Calculated properties

According to rev-vdW-DF2, the reaction H2* → 2 H* on Si-terminated TaSi2(10-12) precovered with 15.7 H per nm² (A = 1.53 nm²) (remark: this method missed its lab check on clean surfaces' barriers; the surface itself rearranges; the layer rearranges into a lower form than its reference; the layer has a lower arrangement that the search missed; counts from the reactant's rearranged layer; the search may have missed a lower arrangement of the layer; DFT didn't follow the whole path) has an activation barrier from the adsorbed reactant of 1.02 eV.

According to optB88-vdW//rev-vdW-DF2, SiH2Cl2(ads) → SiHCl2(ads) + H(ads) on Si-terminated Mo3Si(110), PF3-precovered at 3.7 nm⁻² (A = 1.35 nm²) (remark: the same calculation in rev-vdW-DF2 missed its lab check on clean surfaces' barriers; the layer rearranges into a higher form than its reference, and a lower one may exist; an adsorbed state may be short-lived) has an activation barrier from the adsorbed reactant of 0.13 eV.

According to r2SCAN+rVV10//rev-vdW-DF2, the conversion of adsorbed Ir(acac)3 into adsorbed Ir(CH3C(O)CC(CH3)O)(acac)2 plus adsorbed H on Ir(111) covered beforehand with 23.0 B per nm² (1.61 nm² cell, acac: acetylacetonate) (remark: the same calculation in rev-vdW-DF2 missed its lab check on clean surfaces' barriers; the layer has a lower arrangement that the search missed; the barrier may be too high, as the path starts above the reactants' lowest state; the search may have missed a lower arrangement of the layer) has an activation barrier from the adsorbed reactant of 1.61 eV, an energy of the transition state relative to the gas-phase reactant of -0.62 eV and an energy of the transition state less that on the clean surface, both relative to the gas of 1.94 eV.

At the rev-vdW-DF2 level, the reaction Co(tmeda)Cl2* → Co(CH3N(CH2)CH2CH2N(CH3)CH3)Cl2* + H* on Si-terminated CoSi2(111) precovered with 8.1 H per nm² (1.49 nm² cell, tmeda: tetramethylethylenediamine) (remark: this method missed its lab check on clean surfaces' barriers; an adsorbed state may be short-lived; it may split as it lands; the layer has a lower arrangement that the search missed; the barrier may be far too high, as the path may not begin at the reactant's lowest pose) shows an activation barrier from the adsorbed reactant of 2.40 eV.

At the r2SCAN+rVV10//rev-vdW-DF2 level, SiH2I2(ads) → SiH2I(ads) + I(ads) on Si-terminated NbSi2(10-12), CH3-precovered at 7.8 nm⁻² (A = 1.53 nm²) (remark: the same calculation in rev-vdW-DF2 missed its lab check on clean surfaces' barriers; the surface itself rearranges; an adsorbed state may be short-lived; it may split as it lands; the saddle has no imaginary mode on a rigid slab; the layer rearranges into a higher form than its reference, and a lower one may exist; may include a further rebuilding of the surface; an earlier saddle may be higher) shows an activation barrier from the adsorbed reactant of 0.88 eV.

According to optB88-vdW//rev-vdW-DF2, RuCl4(ads) → RuCl3(ads) + Cl(ads) on Al-terminated RuAl(100), CH3CH(CH2)CH3-precovered at 2.8 nm⁻² (A = 1.07 nm²) (remark: the same calculation in rev-vdW-DF2 missed its lab check on clean surfaces' barriers; the layer rearranges into a higher form than its reference, and a lower one may exist) has an activation barrier from the adsorbed reactant of 0.59 eV.

At the r2SCAN+rVV10//rev-vdW-DF2 level, the reaction Rh(MeCp)(chd)* → Rh(cyclo[C(CH2)CHCHCHCH])(chd)* + H* on Rh(211) precovered with 7.9 NH per nm² (1.78 nm² cell, chd: 1,3-cyclohexadiene) (remark: the same calculation in rev-vdW-DF2 missed its lab check on clean surfaces' barriers; the slab's lower magnetic state isn't used) shows an activation barrier from the adsorbed reactant of 1.46 eV and an energy of the transition state relative to the gas-phase reactant of 0.21 eV.

According to rev-vdW-DF2, CH3CHCH2* → CH2CHCH2* + H* on δ-Ni2Si(100) (b < a < c), Ni-terminated, 13.4 Si nm⁻² precoverage (A = 1.05 nm²) (remark: this method missed its lab check on clean surfaces' barriers; the surface itself rearranges; the barrier may be too high, as the path starts above the reactants' lowest state) has an activation barrier from the adsorbed reactant of 1.41 eV and a reverse activation barrier from the separately adsorbed products of 1.47 eV.

At the r2SCAN+rVV10//rev-vdW-DF2 level, the reaction MoCp2Cl2* → Mo(cyclo[CCHCHCHCH])CpCl2* + H* on Mo(110) precovered with 11.4 Si per nm² (A = 1.75 nm²) (remark: the same calculation in rev-vdW-DF2 missed its lab check on clean surfaces' barriers; the surface itself rearranges) shows an activation barrier from the adsorbed reactant of 1.21 eV and an energy of the transition state relative to the gas-phase reactant of -0.27 eV.

According to r2SCAN+rVV10//rev-vdW-DF2, the reaction SiCl3N(C(CH3)(NCH3))(CH3)* → SiCl2N(C(CH3)(NCH3))(CH3)* + Cl* on Ni/Si-terminated NiSi(010) (axes b < a < c) (remark: the same calculation in rev-vdW-DF2 missed its lab check; a lower, chelated state may have been missed; the saddle is mainly another motion than the bond's breaking) has an activation barrier from the adsorbed reactant of 0.64 eV.

According to RPBE//rev-vdW-DF2, the elementary step HCOOH* → HCOO* + H* over Ru(10-15) in the presence of 1.8 adsorbed PhEt molecules per nm² (1.69 nm² cell, PhEt: ethylbenzene) (remark: an adsorbed state may be short-lived) has an activation barrier from the adsorbed reactant of 0.53 eV.

At the r2SCAN+rVV10//rev-vdW-DF2 level, the reaction Si(CH3)2(OC(CF3)(CHC(CF3)(O)))* → hfac* + Si(CH3)2* on Cu(111) (hfac: hexafluoroacetylacetonate) (remark: the same calculation in rev-vdW-DF2 missed its lab check) shows an activation barrier from the adsorbed reactant of 0.83 eV.

At the r2SCAN+rVV10//rev-vdW-DF2 level, the AlClI2* → AlI2* + Cl* step on Al-terminated D0₂₃-ZrAl3(110) (remark: the same calculation in rev-vdW-DF2 missed its lab check) shows an activation barrier from the adsorbed reactant of 0.13 eV and an energy of the transition state relative to the gas-phase reactant of -2.48 eV.

At the rev-vdW-DF2 level, the reaction C2H4* → 2 CH2* on Si-terminated PtSi(011) (axes b < a < c) precovered with 15.8 Si per nm² (1.58 nm² cell) (remark: this method missed its lab check on clean surfaces' barriers; the surface itself rearranges; the layer rearranges into a higher form than its reference, and a lower one may exist; the barrier may be too high, as the path starts above the reactants' lowest state; the search may have missed a lower arrangement of the layer) shows an activation barrier from the adsorbed reactant of 2.39 eV.

According to rev-vdW-DF2, the reaction Rh(CH2CHCH2)(CO)2* → Rh(CO)2* + CH2CHCH2* on Al/Rh-terminated RhAl(110) precovered with 2.0 CH3CH(CH2)CH3 per nm² (A = 1.01 nm²) (remark: this method missed its lab check on clean surfaces' barriers; the layer rearranges into a higher form than its reference, and a lower one may exist) has an activation barrier from the adsorbed reactant of 0.61 eV, an energy of the transition state relative to the gas-phase reactant of -2.46 eV and an energy of the transition state less that on the clean surface, both relative to the gas of -0.04 eV.

At the optB88-vdW//rev-vdW-DF2 level, the elementary step NHNH* → 2NH* on the Pt(111) surface (remark: the same calculation in rev-vdW-DF2 missed its lab check) shows an activation barrier from the adsorbed reactant of 1.44 eV and an energy of the transition state relative to the gas-phase reactant of -0.07 eV.

According to optB88-vdW//rev-vdW-DF2, the reaction Al(CH3)Cl* → AlCl* + CH3* on Al/Cu-terminated θ-CuAl2(101) (remark: the same calculation in rev-vdW-DF2 missed its lab check) has an activation barrier from the adsorbed reactant of 0.72 eV.

According to rev-vdW-DF2, the surface reaction CHCHCCHC* → CHCCHC* + CH* on the Si termination of HfSi(210) indexed with b < c < a (remark: this method missed its lab check) has an activation barrier from the adsorbed reactant of 1.62 eV.

At the optB88-vdW//rev-vdW-DF2 level, the reaction CH2NH2* → CH2* + NH2* on Al/Cu-terminated η2-CuAl(001) (axes b < c < a) (remark: the same calculation in rev-vdW-DF2 missed its lab check) shows an activation barrier from the adsorbed reactant of 1.51 eV.

According to rev-vdW-DF2, the reaction Ti(N(CH3)2)3(Cp)* → Ti(CH3NCH2)(N(CH3)2)2(Cp)* + H* on Si-terminated C54-TiSi2(111) precovered with 2.8 (Cp) per nm² (1.82 nm² cell) (remark: this method missed its lab check on clean surfaces' barriers) has an activation barrier from the adsorbed reactant of 1.03 eV and an energy of the transition state relative to the gas-phase reactant of 0.34 eV.

According to rev-vdW-DF2, the reaction Hf(MeCp)(CH3)* → Hf(MeCp)* + CH3* on Hf/N-terminated HfN(100) (remark: this method missed its lab check) has an activation barrier from the adsorbed reactant of 1.27 eV.

According to r2SCAN+rVV10//rev-vdW-DF2, I loss from SiH2I2* to give SiH2I* and I* on the Si-terminated (112) facet of tetragonal-phase WSi2 already carrying 12.9 O adatoms per nm² (A = 1.24 nm²) (remark: the same calculation in rev-vdW-DF2 missed its lab check on clean surfaces' barriers; the surface itself rearranges; it may split as it lands; may include a further rebuilding of the surface; only an estimate, as no saddle converged) has an activation barrier from the adsorbed reactant of 1.72 eV.

At the RPBE//rev-vdW-DF2 level, the reaction Si2Cl6* → SiCl2SiCl3* + Cl* on Si-terminated IrSi(011) (axes b < a < c) precovered with 19.1 Ir per nm² (1.57 nm² cell) (remark: the surface itself rearranges; the saddle is mainly another motion than the bond's breaking; the reactant is unbound in this method, so this means little) shows an activation barrier from the adsorbed reactant of 0.36 eV.

According to r2SCAN+rVV10//rev-vdW-DF2, the reaction Ta(NH2)Br5* → TaBr5* + NH2* on N-terminated ε-TaN(10-11) (remark: the same calculation in rev-vdW-DF2 missed its lab check; the path may rise further; only an estimate, as no saddle converged; a reactant or product has no intact minimum; further bonds break past the saddle) has an activation barrier from the adsorbed reactant of 0.59 eV.